Computed values

gaseous MnBr(CO)3, name: bromotricarbonylmanganese by binary-encounter-Bethe (BEB) theory on G0W0 levels//ωB97X-D3(BJ) (remark: not checked against measurements) => total electron-impact ionization cross section at the peak 16.1 Å², electron energy at which the ionization cross section peaks 91 eV
gaseous ZnHEt, name: ethylhydridozinc by binary-encounter-Bethe (BEB) theory on Hartree-Fock orbitals with an ωB97M-V threshold (remark: this method missed its lab check) => total electron-impact ionization cross section at the peak 9.00 Å²
gaseous Si(SiH3), name: (silyl)silicon by binary-encounter-Bethe (BEB) theory on Hartree-Fock orbitals with an ωB97M-V threshold (remark: this method missed its lab check) => total electron-impact ionization cross section at the peak 8.96 Å²
gaseous AlCl(NHtBu), name: (tert-butylamido)chloroaluminium by binary-encounter-Bethe (BEB) theory on G0W0 levels//ωB97X-D3(BJ) (remark: this method missed its lab check) => total electron-impact ionization cross section at the peak 20.8 Å²
gaseous BaF2, name: barium difluoride by binary-encounter-Bethe (BEB) theory on G0W0 levels//ωB97X-D3(BJ) (remark: this method missed its lab check; too low, as an outer core shell is left out) => total electron-impact ionization cross section at the peak 6.40 Å²
gaseous CrCl, name: chromium monochloride by binary-encounter-Bethe (BEB) theory on G0W0 levels//ωB97X-D3(BJ) (remark: not checked against measurements) => total electron-impact ionization cross section at the peak 8.53 Å², electron energy at which the ionization cross section peaks 72 eV
gaseous PCl2(NiPr2), name: dichloro(diisopropylamino)phosphine by binary-encounter-Bethe (BEB) theory on G0W0 levels//ωB97X-D3(BJ) (remark: this method missed its lab check) => total electron-impact ionization cross section at the peak 30.0 Å²
gaseous Ni(vtms)(CO)3, name: tricarbonyl(vinyltrimethylsilane)nickel by binary-encounter-Bethe (BEB) theory on Hartree-Fock orbitals with an ωB97M-V threshold (remark: not checked against measurements; its ionization threshold is unsure) => total electron-impact ionization cross section at the peak 25.6 Å², electron energy at which the ionization cross section peaks 91 eV
gaseous Rh(dmae), name: (2-dimethylaminoethoxo)rhodium by binary-encounter-Bethe (BEB) theory on G0W0 levels//ωB97X-D3(BJ) (remark: not checked against measurements; a ground state's spin is unsure; spin-contaminated) => total electron-impact ionization cross section at the peak 25.6 Å², electron energy at which the ionization cross section peaks 73 eV
gaseous WSCl3, name: trichlorosulfidotungsten by binary-encounter-Bethe (BEB) theory on G0W0 levels//ωB97X-D3(BJ) (remark: not checked against measurements) => total electron-impact ionization cross section at the peak 18.9 Å², electron energy at which the ionization cross section peaks 67 eV
gaseous IrO2Cl, name: chlorodioxoiridium by binary-encounter-Bethe (BEB) theory on G0W0 levels//ωB97X-D3(BJ) (remark: not checked against measurements) => total electron-impact ionization cross section at the peak 11.2 Å², electron energy at which the ionization cross section peaks 84 eV
gaseous MnCl(CO)3, name: tricarbonylchloromanganese by binary-encounter-Bethe (BEB) theory on G0W0 levels//ωB97X-D3(BJ) (remark: not checked against measurements) => total electron-impact ionization cross section at the peak 15.6 Å², electron energy at which the ionization cross section peaks 92 eV
gaseous NbF5(NH3), name: amminepentafluoroniobium by binary-encounter-Bethe (BEB) theory on G0W0 levels//ωB97X-D3(BJ) (remark: not checked against measurements) => total electron-impact ionization cross section at the peak 12.8 Å², electron energy at which the ionization cross section peaks 109 eV
gaseous SnF2I, name: difluoroiodotin by binary-encounter-Bethe (BEB) theory on Hartree-Fock orbitals with an ωB97M-V threshold (remark: this method missed its lab check) => total electron-impact ionization cross section at the peak 9.47 Å²
gaseous Ir(MeCp)(cod), name: (1,5-cyclooctadiene)(methylcyclopentadienyl)iridium by binary-encounter-Bethe (BEB) theory on G0W0 levels//ωB97X-D3(BJ) (remark: not checked against measurements) => total electron-impact ionization cross section at the peak 46.3 Å², electron energy at which the ionization cross section peaks 69 eV
gaseous GaH3(PMe3), name: trihydrido(trimethylphosphine)gallium by binary-encounter-Bethe (BEB) theory on G0W0 levels//ωB97X-D3(BJ) (remark: this method missed its lab check) => total electron-impact ionization cross section at the peak 17.7 Å²